Simulation summary

According to ωB97M-V//r2SCAN+rVV10, the reaction O-H* + SiMe3(NHSiMe3) → O-SiMe3* + SiMe3(NH2) (first ligand exchange) on hydroxylated monoclinic HfO2(-111), with 2.3 terminal OH and 2.3 bridging OH per nm² (1.31 nm² cell) (remark: not checked against measurements; a more strongly bound state lies off this path) has an adsorption energy before reaction (negative if bound) of -1.29 eV.
According to r2SCAN with HSE06 band edges, an iron atom occupying an aluminum lattice site (Fe_Al) in rhombohedral AlLaO₃ (under the most favourable growth conditions for the dopant, Δμ_Fe = 0 eV and Δμ_Al = -4.11 eV relative to the elemental phases) (remark: not checked against measurements) has a formation energy with Fermi level at valence band top (charge +2) of -2.62 eV, a formation energy with Fermi level at valence band top (charge +1) of -1.20 eV, a formation energy with Fermi level at valence band top (charge 0) of 0.44 eV, a formation energy with Fermi level at valence band top (charge -1) of 4.33 eV and a formation energy with Fermi level in mid gap of 0.44 eV.
At the HSE06 level, C substituting for O, with H added, near the a-HfO₂/a-InGaZn₄O₇ interface (z = 6.2 Å into amorphous InGaZn₄O₇, with z = 0 at interface 1) (remark: one site in one model; one charge is only metastable; the glass itself may hold the carrier; includes a wider rearrangement of the stack; an unsure charge correction; this method missed its lab check) shows a transition level above valence band of amorphous InGaZn4O7 (+7/+5) of 3.18 eV.
At the r2SCAN on HSE06 geometries level, a niobium–silicon defect pair (Nb_Zr–Si_Zr) in monoclinic ZrO₂ [P2₁/c] (charge -1, spin 1, about C1 symmetry, nucleus: O with 3 Zr at 2.15 to 2.22 Å and 1 Nb at 2.30 Å, 2.3 Å from the atom with the most spin) shows a quadrupole coupling eQVzz/h of ¹⁷O of -1.34 MHz and a net spin on the atom (in its Voronoi cell) of 0.042 electrons.
According to r2SCAN, V_C at the 30° Shockley partial dislocation line in C [Fd3̄m] (Burgers vector 1/6⟨112⟩, line along ⟨110⟩, glide plane (111), core structure: glide set, with its core atoms paired along the line, one defect per 10.1 Å of line) (remark: this method missed its lab check in Si) has a binding energy to the dislocation (positive if they attract, Fermi level 0.07 eV above the valence band) of 2.41 eV and a binding energy to the dislocation (positive if they attract, Fermi level 4.16 eV above the valence band) of 2.88 eV.
At the r2SCAN+rVV10 level, the reaction Ga-O + NH3 → Ga-NH2 + H-O of one molecule with one Ga-O bond in amorphous InGaZnO4 (at one 1.84 Å bond picked as typical, with the attacked Ga bonded to 4 O, and the leaving O to 2 Ga and 1 Zn at angles of 118° and 122° to the bond, in the product) (remark: a learned potential made the glass; other bonds change too; the attacked bond doesn't fully break) shows a distance from the attacked Ga to the leaving O of 1.98 Å, a distance from the attacked Ga to the molecule's N of 2.08 Å, a distance from the molecule's N to the transferred H of 2.15 Å and a distance from the leaving O to the transferred H of 0.98 Å.
At the HSE06 level, an iron–lithium defect pair (Fe_Ga–Li_Ga) in monoclinic Ga₂O₃ (charge -1, spin 2, on the Ga site with 4 O at a mean 1.84 Å and the Ga site with 6 O at a mean 2.00 Å, about C1 symmetry, nucleus: Fe with 6 O at 1.70 to 2.12 Å, part of the defect and with the most spin) (remark: transition-metal guests' couplings missed their lab check; the orbital term is left out, and may be large) shows a principal ⁵⁷Fe hyperfine value (smallest in size) of -13.8 MHz, a principal ⁵⁷Fe hyperfine value (middle in size) of -16.8 MHz, a principal ⁵⁷Fe hyperfine value (largest in size) of -28.1 MHz and a core-polarization part of the isotropic ⁵⁷Fe hyperfine coupling of -30.5 MHz.
At the PBE0-D3(BJ) on r2SCAN+rVV10 geometries level, the reaction Si-O + HCl → Si-Cl + H-O of one molecule with one Si-O bond in compacted amorphous SiO₂ (lowest value found among bonds of this type) (remark: barely checked against measurements; the glass is a bond-switching model; probably about 0.2 eV too low, to judge by coupled cluster on molecules; a higher saddle may lie on the way) shows a transition-state energy (relative to the free gas and the empty glass) of 0.68 eV.
According to HSE06, a Si atom (bonded to 3 Si at 2.35 to 2.42 Å; 2.1 Å from the defect's centre; 8.8 Å into the Si from the interface) at a Si vacancy (charge -2; 8.6 Å into the Si from the interface) in a stack of SiO2 on Si(110) (remark: one small model of the interface) has an intrinsic-atomic-orbital (IAO) charge of Si (ground state) of -0.11 e.
According to r2SCAN, an O atom (bonded to 4 In; to 3 In without the defect; 3.45 Å from the defect) at interstitial H (charge -1; as a hydroxyl; nearest metals Ga at 2.4 Å, In at 2.6 Å, Ga at 2.8 Å, In at 3.0 Å and In at 3.1 Å) in amorphous InGaO_x (In/Ga = 2/1) (remark: not checked against measurements; a learned potential made the glass; metals trap two of the electrons, and in HSE06 such forms are almost never as stable as charge +1; without the cell's charged background, about 0.2 eV higher per unit of positive charge; with the core hole its sign may differ) has an initial-state O 1s binding-energy shift (relative to its element's mean in the defect-free film) of -0.13 eV and an initial-state O 1s binding-energy shift (relative to the same atom without the defect) of 0.14 eV.
According to rev-vdW-DF2//r2SCAN+rVV10, the reaction O-H* + TiCl4 → O-TiCl3* + HCl (first ligand exchange) on O-terminated TiN(111) (O in all next-layer N positions) with H on one O in three (0.93 nm² surface cell) (remark: not checked against measurements) has an adsorption energy before reaction (negative if bound) of -0.72 eV, a reaction energy (from the separated reactants to the separated products, at the best site found) of -0.40 eV and a reaction energy (from the separated reactants to the adsorbed products, before desorption) of -0.58 eV.
At the LAK on r2SCAN geometries level, an In atom (with a share of the trapped electrons; neighbours O at 2.10, 2.22, 2.24, 2.37 and 2.45 Å; nearest metal In at 2.82 Å; 2.13 Å from the defect) at an O vacancy holding one H (charge -1; as H on metal; the missing O was bonded to 2 In and 2 Zn; nearest metals In at 1.7 Å, In at 2.1 Å, Zn at 2.3 Å, Zn at 2.3 Å and In at 3.2 Å) in amorphous InGaZnO_x (In/Ga/Zn molar ratio 4/2/3) (remark: such values missed their lab check, which had only other elements; a learned potential made the glass; metals trap two of the electrons, and in HSE06 such forms are almost never as stable as charge +1) shows a quadrupole coupling C_Q of ¹¹⁵In of -260 MHz and a field-gradient asymmetry η of 0.71.
At the RPBE on r2SCAN geometries level, Ru migration by the vacancy mechanism in OsAl [Pm-3m] (on Os's site, paired with a vacancy of Os) (remark: not checked against measurements; an upper bound; activation energies built on it missed their lab check) shows a migration barrier (in all three dimensions) of 2.72 eV and a top of the highest hop in which the guest moves (above the lowest guest-vacancy pair) of 2.27 eV.
According to r2SCAN, a cadmium atom occupying a hafnium lattice site (Cd_Hf) in hafnon (HfSiO₄) has a unpaired electrons (charge 0) of 0.0, a unpaired electrons (charge -1) of 1 and a unpaired electrons (charge -2) of 0.0.
According to LC-ωPBE-D3(BJ)/SMD//B3LYP-D4, the reaction of the OH⁻ anion with Sn(OH)₃–OSn(OH)₃ (model compound for SnO₂) that cleaves the Sn–O linkage in water (reactants plus 3 explicit H2O, etchant conc. 1 M, hydrolysis route) (remark: this method missed its lab check; includes the metal's uptake of water; the metal may hold too few waters; forms with a further bridge, which can be much lower, were left out) has a Gibbs energy of the reactant complex relative to the separated reactants (25 °C) of -144.2 kJ/mol, a Gibbs energy of the transition state relative to the separated reactants (Sn-O breaks, 25 °C) of -98.2 kJ/mol and a Gibbs energy of the product complex relative to the separated reactants (25 °C) of -100.1 kJ/mol.
At the r2SCAN level, gold diffusion via vacancies in Mo₂C [Pbcn] (Mo-site substitution plus Mo vacancy, a < c < b cell convention) shows a Bader charge of Au (at the transition state) of -0.34 e, a magnetic moment of Au (at the transition state) of 0 μB, a relaxation volume (at the transition state) of 0.2 Å³, a shortest Au-C distance (at the transition state) of 2.22 Å and a shortest Au-Mo distance (at the transition state) of 2.86 Å.
At the LC-ωPBE-D3(BJ)/SMD//B3LYP-D4 level, aqueous-phase NH₃ attack cleaving the Ti–N linkage of the Ti(OH)₃-NHTi(OH)₃ cluster representing an oxidized titanium nitride surface (3 additional explicit waters, etchant concentration 1 mol/L, via initial coordination of the entering group to the metal) (remark: this method missed its lab check; the metal has fewer neighbors than in many solids, so may react far more easily than its film; the metal may hold too few waters; ωB97M-V's barriers on metals are below measured ones; forms with a further bridge, which can be much lower, were left out) shows a Gibbs energy barrier at 25 °C (largest rise from the reactants or any minimum reached first) of 35.2 kJ/mol and a log10 of the Eyring rate per bond in s⁻¹ (25 °C, 1 mol/L of etchant) of 6.6.
At the r2SCAN+rVV10 level, the reaction Al-O + H2 → Al-H + H-O of one molecule with one Al-O bond in Al₃O₃N in non-crystalline form (after reaction at one 1.9 Å bond chosen for a low-lying TS, a site with 5 O neighbors on the attacked Al and 3 Al on the leaving O, at 122° and 145° to the bond) (remark: a learned potential made the glass; the molecule falls apart with no barrier) shows a Bader charge of the attacked Al of 2.47 e, a Bader charge of the leaving O of -1.54 e, a Bader charge of the molecule's attacking H of -0.68 e and a Bader charge of the transferred H of 0.58 e.
According to r2SCAN with HSE06 band edges + a polaron self-interaction correction, Pt on Al's site in InAl3As4 [P-43m] (an ordered alloy, in the growth that favours it most, with chemical potentials relative to the elements of -1.24 eV for Pt and -0.98 eV for Al) (remark: not checked against measurements) has a formation energy with Fermi level at valence band top (charge 0) of 2.68 eV and a formation energy with Fermi level in mid gap of 2.68 eV.
According to harmonic transition-state theory on optB88-vdW//rev-vdW-DF2, the surface reaction Ti(CH₃)Cl₃* → Ti(CH₂)Cl₃* + H* on aluminum-terminated Al₃Ti(110) precovered with 7.1 CH₃/nm² (surface cell area 1.4 nm²) (remark: the same calculation in rev-vdW-DF2 missed its lab check on clean surfaces' barriers; an adsorbed state may be short-lived; the layer has a lower arrangement that the search missed; the layer rearranges into a higher form than its reference, and a lower one may exist; the search may have missed a lower arrangement of the layer; the layer is metastable; a lower path may have been missed; may be too fast, as any rise to the separated fragments isn't counted) has a log10 of the forward rate constant in s⁻¹ (200 °C) of -9.0, a log10 of the forward rate constant in s⁻¹ (300 °C) of -5.4 and a log10 of the forward rate constant in s⁻¹ (400 °C) of -2.8.
According to harmonic transition-state theory on optB88-vdW//rev-vdW-DF2, the reaction Rh(CH2CHCHCH2)(Cp)* → Rh(cyclo[CCHCHCHCH])(CH2CHCHCH2)* + H* on Rh(111) precovered with 1.9 (Cp) per nm² (surface cell area 1.57 nm²) (remark: the same calculation in rev-vdW-DF2 missed its lab check on clean surfaces' barriers; an adsorbate's ring lies on the surface, and has nearly left its metal; an adsorbed state may be short-lived; may be too fast, as any rise to the separated fragments isn't counted) has a log10 of the forward rate constant in s⁻¹ (200 °C) of 7.4, a log10 of the forward rate constant in s⁻¹ (300 °C) of 8.4 and a log10 of the forward rate constant in s⁻¹ (400 °C) of 9.0.
According to PBEsol, P diffusion along the coincidence interface of Mo(110) with Ti-terminated TiN(111) (matched at 14:13 surface cells, rotated by 0.8°, TiN strained by 0.2% and -2.7%) (remark: the same calculation in r2SCAN missed its lab check; an idealized interface) has a migration barrier of the pair of substitutional P and a vacancy on Mo sites (along [-111]) of 1.26 eV, a migration barrier of the pair of substitutional P and a vacancy on Mo sites (along [1-12]) of 1.26 eV, a migration barrier of the P interstitial or interstitialcy (along [-111]) of 2.61 eV and a migration barrier of the P interstitial or interstitialcy (along [1-12]) of 2.61 eV.
At the r2SCAN+rVV10 on rescaled r2SCAN geometries level, interstitial boron (Bᵢ) diffusion in Pd₂Si [P6̄2m] (remark: not checked against measurements) shows a migration barrier for diffusion in three dimensions (without zero-point energy) of 1.34 eV and a migration barrier for diffusion in three dimensions (with zero-point energy from r2SCAN) of 1.33 eV.
At the transition-state theory with Eckart tunneling on ωB97M-V//ωB97X-D3(BJ) level, the gas-phase oxidative addition IrCp + CH3OH → IrH(CH3O)Cp (remark: this method missed its lab check on rates; needs a change of spin, so may be far slower; another path, which needs no crossing of spins, may set the rate; overstated, as the saddle lies below the reactants; may be far slower at low pressure; strong spin-orbit coupling is left out) shows a log10 of the reaction probability per collision (100 °C, singlet path, high-pressure limit) of 0.0, a log10 of the reaction probability per collision (200 °C, singlet path, high-pressure limit) of -0.2, a log10 of the reaction probability per collision (300 °C, singlet path, high-pressure limit) of -0.9 and a log10 of the reaction probability per collision (400 °C, singlet path, high-pressure limit) of -1.5.